Simulation summary

monoclinic ZrO2 (P21/c), Ge on Zr's site next to interstitial O, charge +1, spin 1/2, about C1 symmetry, nucleus: Zr with 8 O at 2.05 to 2.84 Å, 2.84 Å from the atom with the most spin / DD-PBE0 on HSE06 geometries / e²qQ/h (⁹¹Zr): -61.2 MHz / Voronoi spin population of the atom: -0.004 electrons